Computed values

crystal	space group	case	method	remark	axial ⁹¹Zr hyperfine coupling b (A∥ = a + 2b) [MHz]
m-zirconium(IV) oxide	-	complex formed by a substitutional Cl impurity at the O site and a substitutional Y impurity at the Zr site, charge -1, spin 1/2, on the O site with 3 Zr at a mean 2.09 Å, about C1 symmetry, nucleus: Zr with 7 O at 2.06 to 2.29 Å, 5.56 Å from the atom with the most spin	DD-PBE0 on HSE06 geometries	hardly checked against measurements for such a metal; the orbital term is left out, and may be large; the isotropic part lacks core polarization	0.33
ordered Hf0.5Zr0.5O2	Pc	complex formed by a substitutional W impurity at the Hf site and an O vacancy, polar orthorhombic phase, Hf and Zr in alternate (001) planes, charge 0, spin 1, on the O site with 2 Hf and 2 Zr at a mean 2.19 Å, about C1 symmetry, nucleus: Zr with 6 O at 2.04 to 2.36 Å, 3.3 Å from the atom with the most spin	DD-PBE0 on HSE06 geometries	hardly checked against measurements for such a metal; the isotropic part lacks core polarization	0.80